Calculated properties

| formula | symmetry | system | functional | remark | result | experiment |
|---|---|---|---|---|---|---|
| Sb4TeSe3Cl4 | P3m1, #156 | - | r2SCAN+D3(BJ) | - | average electron effective mass 0.27 m0 | - |
| α-Fe2O3 | R-3c | +3.38% shear strain between [11-20] and [0001] | PBEsol | - | net spin moment 0.40 μB per atom | unstrained Fe2O3 (α (hematite), R-3c): saturation moment per atom 0.002 μB (in a saturating field, along perpendicular to [111], weak ferromagnetic moment of canted antiferromagnet) |
| B1 yttrium nitride | - | - | PBEsol | - | Hill shear modulus 128.7 GPa; Hill-averaged Young's modulus 308.7 GPa; stiffness matrix element C11 348.3 GPa; stiffness matrix element C12 82.41 GPa; stiffness matrix element C44 126.0 GPa; Poisson's ratio (Voigt–Reuss–Hill average) 0.199 | - |
| CuNCO | P2_1/m, #11 | (001) biaxial strain, ε = -0.75% | evGW@r2SCAN | - | calculated energy gap 5.44 eV | - |
| Ti3MoC4 | R-3m | - | PBEsol | - | stiffness matrix element C33 533.0 GPa; stiffness matrix element C44 219.3 GPa; Poisson's ratio (Voigt–Reuss–Hill average) 0.213; speed of sound (longitudinal, polycrystalline) 9.722 km s⁻¹; speed of sound (shear waves, polycrystal) 5.871 km s⁻¹; θ_D^el 898.9 K | - |
| LaYScAlO6 | R3, #146 | [11-20] axis strained by -1.5%, remaining dimensions unchanged | r2SCAN | doubtful | average electron effective mass 3.33 m0 | - |
| C8H12P4 | P-1, #2 | - | r2SCAN+D3(BJ) | - | volume per atom 12.4 Å3/atom | - |
| Nb4Co | Ibam, #72 | - | HLE17 | - | density of electronic states g(E) within roughly 0.2 eV on either side of the Fermi level 1.124 states/eV per atom | - |
| InMnVF6 | P-31c, #163 | - | PBEsol+U | - | largest single-site spin moment (m_max) 4.664 μB | - |
| In2CS | I-42d, #122 | - | PBEsol | without LO-TO splitting | maximum zone-center phonon frequency (no LO-TO splitting) 615 cm^-1 | - |
| In4Pd6SnPb | C2/m, #12 | - | SOGGA11 | - | calculated energy gap 0.00 eV | - |
| COS | R3m | at 2 GPa | HSE06+D3 | - | relative volume change -19.36 % | - |